AgWCl6 in P-1 was studied in HSE06 hybrid DFT, where its calculated E_g (direct) equals 0.86 eV.
Within r²SCAN+rVV10 shifted to the HSE06 gap, CsLiNd2S4 in Cmcm, No. 63 is found to have a refractive index n_a at 589 nm of 2.41, a refractive index along the b axis at 589 nm of 2.34 and a n_c(589 nm) of 2.38.
ZrCoSn in F-43m, No. 216 was studied in HSE06 hybrid DFT, where its calculated VBM–CBM gap equals 0.00 eV.
TiAu6Al2 in Fmmm, No. 69 was studied in r2SCAN meta-GGA, where its perceptual lightness L* equals 79, its a* value equals 0.00, its b* equals 2 and its C* value in CIELAB color space equals 2.
CaCu3Ga2Ru2O12 in Pn-3, No. 201 was studied in r²SCAN+U, where its average Bader volume of Ca equals 10.9 Å3, its average Bader volume of Cu equals 9.4 Å3, its average Bader volume of Ga equals 6.8 Å3, its average Bader volume of Ru equals 9.6 Å3 and its average Bader volume of O equals 10.7 Å3.
Within r²SCAN+rVV10, Rb3LiNp2S6 in C2/m, No. 12 is found to have a VB1–VB2 splitting in the spin channel of the VBM of 0.00 eV.
Y2Mg3Ru2 in C2/m, No. 12 was studied in r2SCAN meta-GGA (remark: metallic, and in good metals electrons carry most of the heat), where its Pugh ratio (K/G) equals 2.68, its longitudinal wave velocity equals 4.43 km/s, its transverse acoustic velocity equals 2.21 km/s, its Debye velocity equals 2.48 km/s, its θ_Debye equals 264 K and its κ_min equals 0.63 W m-1 K-1.
NiCu2Au in I4/mmm, No. 139 was studied in r2SCAN meta-GGA, where its volume-normalized absorption cross section of a small nanosphere in water (400–700 nm) equals 18 μm²/μm³ and its volume-normalized absorption cross section of a small nanosphere in water (700–1350 nm) equals 4.6 μm²/μm³.